According to PBE+D3(BJ), a sheet of VOCl (Pmmn) (1 layer) has an energy of cleavage of 0.3 J/m2.
According to vdW-DF2, the (110) surface of B2 NiMn (Pm-3m) (6.1 Å film) has a net magnetic moment μ of 2.2 μB/atom.